Ga4HgP4Te in R3m (-3.6% biaxial strain parallel to (0001), zero out-of-plane strain) was studied in PET-OMat-S (machine-learned potential), where its elastic strain energy equals 29.75 meV/atom and its mean in-plane normal stress in the tension-positive convention equals -6.155 GPa.
Within DFT (r2SCAN), InCs2Cl5 in I4mm is found to have a lowest zone-center optical phonon frequency (negative if imaginary) of 29.84 cm⁻¹, an average high-frequency dielectric constant of 2.485, a directionally averaged long-wavelength refractive index of 1.576 and a double refraction (ne − no) of -0.036.
Within hybrid DFT (HSE06), K2TlVSe4 in I-42m (+2% uniaxial strain along [001], other dimensions held) is found to have an average nearest-neighbor distance of 2.646 Å, a minimum first-shell coordination distance d_min of K of 3.312 Å and a longest K–neighbour distance in the first coordination sphere of 3.312 Å.
HgBe3S2Se2 in Pmm2 (+1.6% biaxial strain in the (001) plane, other dimensions held) was studied in DFT (r2SCAN) (remark: without LO-TO splitting), where its highest-frequency Γ mode without LO–TO splitting equals 577 cm⁻¹.
Al2Ga2NSb3 in R3m was studied in DFT (LDA), where its theoretical energy band gap equals 0.00 eV.
Within r²SCAN+rVV10, Zn4Au3NiSr2 in Amm2 is found to have a formation energy per atom of -0.43 eV atom⁻¹.
Within DFT (LDA), AuPt in P4/mmm (1:1 superlattice) is found to have a DOS near EF (about ±0.4 eV) of 0.945 states/eV per atom.
Al2AsSb in P-4m2 was studied in PET-OMAD-S (machine-learned potential), where its elastic tensor component C44 equals 42.55 GPa, its Poisson's ratio from the Hill-averaged bulk and shear moduli equals 0.263, its Vickers hardness (empirical model) equals 4.922 GPa, its isotropic aggregate VP equals 5.020 km/s, its polycrystalline transverse sound velocity equals 2.849 km/s and its Debye temperature from elastic constants equals 318.7 K.
NbGeAs in I4mm was studied in DFT (LDA), where its formation energy per atom equals -0.45 eV atom⁻¹.
Within DFT (LDA), HfBr4 in P2/c is found to have an atomic volume of 27.6 Å³/atom.
Within DFT (r2SCAN), TiSrCl6 in R-3m is found to have a lowest zone-center optical phonon frequency (negative if imaginary) of -27.23 cm⁻¹, an average high-frequency dielectric constant of 2.858, a directionally averaged long-wavelength refractive index of 1.690 and a double refraction (ne − no) of 0.140.
Cd2Ir in Fm-3m was studied in AM05+SOC, where its DOS near EF (about ±0.2 eV) equals 0.597 states/eV per atom and its mean Fermi velocity ⟨vF⟩ equals 4.006 10⁵ m/s.